{"formula": "clean (110)-oriented InP surface", "case": "surface P atom (bonded to H and 3 In; 0.4 Å below the adsorbate-free surface's top heavy atom) beside reacted HBr (split into Br (on In) and H (on P)), coverage 0.68 per nm²", "xc": "HSE06 ΔSCF on r2SCAN+rVV10 geometries", "remark": "its lab check passed, but had no case like this; other products may be lower", "core-level P 2p3/2 binding energy (from the vacuum level of the adsorbate-free surface, calibrated to one measured line) [eV]": 134.21, "core-level P 2p3/2 binding-energy shift (relative to the substrate's own line) [eV]": 0.87}